Calculated properties

## monoclinic hafnium dioxide, substitutional selenium on the oxygen site, charge -1, spin 1/2, on the O site with 3 Hf at a mean 2.08 Å, about C1 symmetry, nucleus: Hf with 7 O at 2.05 to 2.27 Å, 3.09 Å from the atom with the most spin
HSE06 results
remark: hardly checked against measurements for such a metal; the orbital term is left out, and may be large; the isotropic part lacks core polarization
isotropic hyperfine coupling constant of ¹⁷⁷Hf: -22.2 MHz
axial part (A∥ − A_iso)/2 of the ¹⁷⁷Hf hyperfine tensor: 5.99 MHz